- bare CoSi2(111), ending in a Si-Co-Si trilayer, surface Co atom (bonded to 7 Si, and to Cl of the adsorbate; 0.5 Å below the adsorbate-free surface's top heavy atom; one of 2 alike) beside reacted SiCl4 (split into Cl2Si (on Co) and 2 × Cl (on Co and Si)), coverage 0.91 per nm²: r2SCAN ΔSCF on r2SCAN+rVV10 geometries (remark: its lab check passed, but had no case like this; other products may be lower) ΔE<sub>B</sub>(Co 2p3/2) relative to the substrate line -0.24 eV, initial-state part of BE(Co 2p3/2) − BE(substrate Co 2p3/2) -0.08 eV, final-state component of the Co 2p3/2 CLS (referenced to the substrate line) -0.16 eV
- bare Co(0001), surface Co atom (bonded to 9 Co, and to Si of the adsorbate; 0.1 Å below the adsorbate-free surface's top heavy atom) beside reacted SiCl4 (split into Cl2Si (on Co) and 2 × Cl (on Co)), coverage 1.19 per nm²: RPBE ΔSCF on r2SCAN+rVV10 geometries (remark: its lab check passed, but had no case like this; other products may be lower; about the mean of a spin-split line) ΔE<sub>B</sub>(Co 2p3/2) relative to the substrate line 0.03 eV